* PtTc3 (P63/mmc): PET-MAD scaled to r²SCAN, in a cluster expansion on structures that the potential relaxed and DFT didn't order–disorder transition temperature from an MLIP-based cluster expansion scaled to DFT 3270 K, onset temperature of the fully disordered phase (DFT-scaled ML-potential cluster expansion) 3350 K, fractional antisite occupancy at 1000 K from a cluster expansion fitted to a machine-learning interatomic potential and scaled to DFT 0.0 %, ordering energy from an MLIP-based cluster expansion, scaled to DFT 160 meV atom⁻¹